At the GGA-PBEsol level, a (11-20)-oriented slab of KCuCl2 (ca. 10 Å thick, in the ordered crystal's own setting, outermost K sites occupied by Na) shows a mean nearest-neighbour (NN) spacing of 2.285 Å, an out-of-plane distance between the outermost atoms of 6.735 Å and a first-neighbor distance from a substitutional site to the film's host atoms of 2.713 Å.
At the r²SCAN level, a (100)-oriented surface of Ti4Mo (space group I4/m) (3.6 Å thick layer) shows a mean nearest-neighbour (NN) spacing of 2.642 Å, an extent of the slab's atomic coordinates along the surface normal of 2.348 Å and a shortest interatomic distance d_min of 2.605 Å.
At the GGA-PBEsol level, a (100)-oriented surface of ZrTiSi2 (space group Pmn2_1) (5.6 Å thick layer) shows a mean nearest-neighbour (NN) spacing of 2.487 Å, an extent of the slab's atomic coordinates along the surface normal of 3.886 Å and a shortest interatomic distance d_min of 2.384 Å.
At the GGA-PBEsol level, a (100)-oriented surface of ScNbPt2Sn2 (space group Pmn2_1) (6.6 Å thick layer) shows a mean nearest-neighbour (NN) spacing of 2.647 Å, an extent of the slab's atomic coordinates along the surface normal of 4.948 Å and a shortest interatomic distance d_min of 2.576 Å.